Computed values

Within DD-RSH-CAM, chromium replacing niobium in B-Nb2O5 (remark: this method missed its lab check) is found to have a highest stable charge of 1 e. Within r²SCAN+rVV10 with HSE06 band edges, I on Se's site in 2H-WSe2 (P63/mmc) (remark: a further charge may be stable; this method missed its lab check) is found to have a highest stable charge of 1 e and a lowest stable charge of 0.00 e. Bromine replacing oxygen in hafnium zirconium oxide (HfZrO4) (#65) (at the 4g position coordinated by 1 Hf and 2 Zr atoms, mean bond length 2.10 Å) was studied in r²SCAN with HSE06 band edges (remark: a further charge may be stable; this method missed its lab check), where its highest stable charge equals 1 e and its lowest stable charge equals 0.00 e. Within DD-RSH-CAM, tin replacing magnesium in magnesium oxide (MgO) (remark: a further charge may be stable) is found to have a highest stable charge of 2 e and a lowest stable charge of 0.00 e. Fluorine replacing oxygen in LiNbO3-type LiTaO3 was studied in r²SCAN with HSE06 band edges (remark: a further charge may be stable; this method missed its lab check), where its highest stable charge equals 1 e and its lowest stable charge equals 0.00 e. Within r²SCAN with HSE06 band edges, strontium replacing silicon in 4H-SiC (Wyckoff 2a site, 4-fold coordinated by C, mean neighbour distance 1.88 Å) is found to have a highest stable charge of 2 e and a lowest stable charge of -2 e. Within DFT-HSE06, a chlorine interstitial in cadmoselite (CdSe) (remark: a lower state may be missing; a charge may not be stable; a further charge may be stable; the guest may have taken a host atom's site; this method missed its lab check) is found to have a highest stable charge of 2 e. Within r²SCAN with HSE06 band edges, yttrium replacing silicon in zinc-blende GeSi (remark: this method missed its lab check) is found to have a highest stable charge of 1 e and a lowest stable charge of -1 e.